{"compound": "gallium phosphide GaP", "system": "external pressure of 1 GPa", "method": "PBE0@PBE", "calculated Eg (direct) [eV]": 3.591, "experimental value": "GaP (zincblende, F-43m) at ambient pressure: smallest direct gap 2.78 eV (300 K)"}